DFT results

Sc3Bi2As [Fddd, orthorhombic] by r²SCAN+rVV10 -> g(E_F) 0.16 per eV per atom
La5Pd2In19 [P4/mmm, tetragonal] by r²SCAN -> n(In 5s) per atom summed over filled states 1.1, DOS-weighted average of E − E_F over occupied In 5s states -5.34 eV, n(In 5p) per atom summed over filled states 1.8, DOS-weighted average of E − E_F over occupied In 5p states -2.77 eV
CsK2CdCl5 [Immm] by r²SCAN+rVV10 -> electron effective mass m* 0.56 mₑ
BaZnGa [Imm2, orthorhombic] by r²SCAN -> interband contribution to ε_2 at 3 eV 15, interband contribution to ε_2 at 5 eV 3.6
Cs2AmF6 [P-3m1] by r²SCAN -> m_e* in the ab plane 47 mₑ
RbLi2H3 [I4/mmm, tetragonal] by r²SCAN -> m_e* in the ab plane 0.51 mₑ, effective electron mass in the c direction 0.53 mₑ
ordered Zr0.5Ti0.5NiSn [Pm, monoclinic] by r²SCAN with spin–orbit coupling -> valence-band spin splitting 0.00 meV, CB spin splitting 0.00 meV, k-linear conduction-band spin-splitting coefficient 0.17 eV Å
Cs2(C6HO4Cl2)2(C6H2O4Cl2)·6H2O [P-1] by r²SCAN+rVV10 -> effective mass of holes at an angle of 11° to [111] 2.0 mₑ, effective mass of holes at an angle of 11° to [11−1] 5.3 mₑ
Sc2V4In3C3 [C2/c, monoclinic] by r²SCAN -> net spin moment 0.00 μ_B/atom
Tl2BaBe2F8 [R-3m, rhombohedral] by r²SCAN+rVV10 -> calculated minimum vertical band gap in the presence of SOC 5.17 eV
K2Np2VS6 [C2/m, monoclinic] by r²SCAN+rVV10 -> energy above the hull (EAH) 46 meV/atom, cohesion energy 4.89 eV per atom, density ρ 4.59 g cm⁻³, formation energy E_f calculated with spin–orbit coupling (SOC) -1.695 eV per atom
KY(SO4)2 [R-3, rhombohedral] by r²SCAN shifted to the HSE06 gap -> direct optical absorption onset E_onset at 1 μm⁻¹ 7.79 eV, calculated absorption onset energy minus bandgap 0.10 eV, direct optical absorption onset E_onset at 10 μm⁻¹ 7.84 eV, direct absorption coefficient at 589 nm 0.00 per μm, ideal solar conversion efficiency of a 0.5 micron thick PV cell without phonon-assisted absorption 0.0 %